Calculated properties

r2SCAN+rVV10 run on ordered Ga0.5Al0.5As in R3m, #160 finished: density = 4.53 g/cm³, energy above competing phases = 2 meV/atom, cohesive energy = 3.75 eV/atom
DFT (r2SCAN) run on Sc5B6 in R-3m, #166 finished: density = 3.45 g/cm³, cohesive energy = 5.93 eV/atom, states at Fermi level = 0.43 per eV per atom
DFT (r2SCAN) run on LuPd2Sn in Fm-3m finished: density = 11.36 g/cm³, cohesive energy = 4.84 eV/atom, states at Fermi level = 0.398 per eV per atom
DFT (r2SCAN) run on PbZr2C MAX phase finished: density = 8.93 g/cm³, energy above competing phases = -37 meV/atom, cohesive energy = 6.25 eV/atom, states at Fermi level = 0.41 per eV per atom [measured: density = 9.2 g/cm³ (M2AX (211 MAX phase), theoretical density from lattice parameters)]
r2SCAN+rVV10 run on AgCdScI6 in P1 finished: density = 5.25 g/cm³, energy above competing phases = 27 meV/atom, cohesive energy = 2.84 eV/atom
r2SCAN+rVV10 run on In2BeSi4As8 in I-4, #82 finished: density = 4.71 g/cm³, energy above competing phases = 42 meV/atom, cohesive energy = 3.71 eV/atom
r2SCAN+rVV10 run on AgGe2P3 in Cc, #9 finished: density = 4.63 g/cm³, energy above competing phases = 41 meV/atom, cohesive energy = 3.66 eV/atom
optB86b-vdW run on cotunnite-type PbBr2 in Pnma finished: density = 6.69 g/cm³, energy above competing phases = -345 meV/atom [measured: density = 6.68 g/cm³]
r2SCAN+rVV10 run on CrLi2Cl6 in P312, #149 finished: density = 2.63 g/cm³, energy above competing phases = 83 meV/atom, cohesive energy = 3.25 eV/atom, states at Fermi level = 0.45 per eV per atom
DFT (r2SCAN) run on Cs4N9Br in Im-3, #204 finished: density = 3.60 g/cm³, energy above competing phases = 5 meV/atom, cohesive energy = 3.82 eV/atom
DFT (r2SCAN) run on NdRh3P in P4mm finished: density = 9.45 g/cm³, energy above competing phases = -40 meV/atom, states at Fermi level = 0.52 per eV per atom
DFT (r2SCAN) run on SbOF in Pnma finished: density = 4.53 g/cm³, energy above competing phases = 20 meV/atom, cohesive energy = 3.98 eV/atom
DFT (r2SCAN) run on TlSm2Ge2 in P4/mbm, #127 finished: density = 8.77 g/cm³, energy above competing phases = 4 meV/atom, states at Fermi level = 0.38 per eV per atom
DFT (r2SCAN) run on NaICl4 in P4/mcc, #124 finished: density = 2.75 g/cm³, energy above competing phases = 66 meV/atom, cohesive energy = 2.08 eV/atom
DFT (r2SCAN) run on NiCoSiP in Pmc21, #26 finished: density = 6.35 g/cm³, energy above competing phases = 40 meV/atom, cohesive energy = 4.83 eV/atom, states at Fermi level = 0.31 per eV per atom
r2SCAN+D4 run on PaNS in P4/nmm finished: density = 9.44 g/cm³, energy above competing phases = -294 meV/atom
DFT (r2SCAN) run on GaMgCl3 in Pnma, #62 finished: density = 2.72 g/cm³, cohesive energy = 3.29 eV/atom
r2SCAN+rVV10 run on AgGaTeSe in I212121 finished: density = 5.86 g/cm³, energy above competing phases = 15 meV/atom, cohesive energy = 3.25 eV/atom
DFT (r2SCAN) run on RhTc2Si2 in I4/mmm, #139 finished: density = 9.06 g/cm³, cohesive energy = 5.95 eV/atom, states at Fermi level = 0.58 per eV per atom
rev-vdW-DF2 run on ordered K0.5Na0.5H in R-3m, #166 finished: density = 1.49 g/cm³, energy above competing phases = 33 meV/atom
DFT (r2SCAN) run on La4O5Br2 in P-4m2 finished: density = 5.79 g/cm³, cohesive energy = 6.37 eV/atom
rev-vdW-DF2 run on BiTlTe2 in R-3m, #166 finished: density = 7.89 g/cm³, energy above competing phases = -38 meV/atom [measured: density = 8.15 g/cm³ (X-ray density)]
DFT (r2SCAN) run on LuBa3Sb2O9 in Immm, #71 finished: density = 7.27 g/cm³, energy above competing phases = 22 meV/atom, cohesive energy = 5.44 eV/atom
DFT (r2SCAN) run on SrAlSnH in P3m1 finished: density = 4.35 g/cm³, energy above competing phases = -75 meV/atom
DFT (r2SCAN) run on SnPdCa in Pnma, #62 finished: density = 6.48 g/cm³, energy above competing phases = -42 meV/atom, cohesive energy = 3.99 eV/atom, states at Fermi level = 0.37 per eV per atom
DFT (r2SCAN) run on Pb2NaSbTe4 in C2/m, #12 finished: density = 6.63 g/cm³, energy above competing phases = 3 meV/atom, cohesive energy = 2.81 eV/atom
optB86b-vdW run on In2S3 in R3m, #160 finished: density = 4.50 g/cm³, energy above competing phases = 15 meV/atom [measured: In2S3 (β, I41/amd): density = 4.613 g/cm³ (single crystal)]
DFT (r2SCAN) run on VTiN2 in P63/mmc, #194 finished: density = 5.77 g/cm³, cohesive energy = 6.26 eV/atom, states at Fermi level = 0.652 per eV per atom
DFT (r2SCAN) run on In7Pd3 in Im-3m, #229 finished: density = 8.69 g/cm³, energy above competing phases = -24 meV/atom, cohesive energy = 3.37 eV/atom, states at Fermi level = 0.17 per eV per atom
DFT (r2SCAN) run on Ge4Ir6As4S9 in Cmc21, #36 finished: density = 8.54 g/cm³, energy above competing phases = 34 meV/atom, cohesive energy = 4.78 eV/atom
r2SCAN+rVV10 run on In2SbTe in P4/mmm, #123 finished: density = 6.97 g/cm³, energy above competing phases = 67 meV/atom, cohesive energy = 2.90 eV/atom, states at Fermi level = 0.30 per eV per atom
optB86b-vdW run on Pb2HgBr6 in P-1 finished: density = 6.15 g/cm³, energy above competing phases = 19 meV/atom